[HSE] PbS in Amm2, no. 38 (remark: doubtful: two programs disagree under PBEsol): b lattice parameter = 11.02 angstrom
[HSE06+D3] C6H5NO2 in P-1, no. 2, P = 2 GPa (remark: doubtful: two programs disagree under rVV10): b lattice parameter = 6.853 angstrom, lattice parameter c = 7.111 angstrom, distance from C to its farthest first-shell neighbor = 1.491 angstrom
[r²SCAN+D3(BJ)] C11H15CuCl2N2O2 in P1, no. 1, P = 1 GPa (remark: doubtful: two programs disagree under rVV10): b lattice parameter = 6.058 angstrom, min. H–1NN distance = 0.974 angstrom
[rVV10] C18H10F2N2O4 in P21/c (remark: doubtful): b lattice parameter = 3.689 angstrom, min. F–1NN distance = 1.371 angstrom, distance from F to its farthest first-shell neighbor = 1.371 angstrom